Formula & Symmetry & Theory & Formation energy referenced to the Amm2 phases of Ga$_{4}$P$_{3}$As and Ga$_{4}$N$_{3}$As [meV atom⁻¹] \\
\hline
Ga$_{4}$P$_{2}$NAs & Ima2 & GGA-PBEsol & 69.02 \\